DFT results

r2SCAN predicts that O on the N site (O$_{\mathrm{N}}$) (site 2 of 3) in Zr$_{3}$HfCN$_{3}$ in No. 160 (substitution level 1/12) has a lattice constant a of 3.251 Å, a unit-cell edge length c of 32.00 Å, an average bond length at the dopant site (6 nearest neighbors) of 2.381 Å and a lattice volume change on a per-atom basis of 0.112 %.

PBE gives a free-standing 2D crystal of indium monosulfide (InS) a lattice constant a of 3.909 Å, a cell length b of 6.767 Å, a ⟨d$_{NN}$⟩ of 2.546 Å, a z$_{max}$ − z$_{min}$ of the atomic positions of 5.179 Å and a mean interatomic distance between sulfur and its 3 nearest neighbouring atoms of 2.546 Å.